First-principles data

ordered Al0.25In0.75Sb0.25As0.75 [No. 6]; PET-OMat-S (machine-learned potential); volume: 30 Å³/atom
Sr2LiAsO [No. 123]; DFT (PBEsol); shear modulus (Hill average): 43.92 GPa; Young's modulus (Hill average): 104.9 GPa; elastic constant C11: 130.0 GPa; elastic constant C12: 27.61 GPa; elastic constant C13: 27.57 GPa; elastic constant C33: 94.86 GPa
BeCd2Mg2Te5 [No. 160]; DFT (PBEsol); hole mass (harmonic mean over directions): 0.281 m_e; shear modulus (Hill average): 14.04 GPa; Young's modulus (Hill average): 37.83 GPa; elastic constant C11: 60.72 GPa; elastic constant C12: 30.58 GPa
barium carbonate (BaCO3) [No. 160], +0.5% isotropic strain within the (0001) plane; HSEsol; calculated smallest direct gap: 6.556 eV; energy relative to the unstrained cell: 0.209 meV/atom; mean in-plane stress, positive in tension: 0.525 GPa
Mo2WTa2 [No. 107]; optB88-vdW; calculated band gap: 0.0 eV
YLa3S6 [No. 156]; HSE06 hybrid DFT; lowest optical phonon at the zone centre (negative if imaginary): 52.98 cm⁻¹
W2PbSnS8 [No. 1]; rVV10; density: 5.795 g/cm³; mean distance to the nearest neighbour: 2.462 Å; lattice constant a: 6.162 Å; lattice constant b: 6.916 Å; lattice constant c: 7.579 Å; mean distance from Sn to its 6 nearest neighbours: 2.837 Å
Sn2GeC5 [Pm]; DFT (PBEsol); density: 5.220 g/cm³; mean distance to the nearest neighbour: 1.689 Å; lattice constant a: 5.989 Å; lattice constant b: 2.871 Å; β of the conventional cell: 106.4 °; mean distance from the C site to its 4 nearest neighbours: 1.889 Å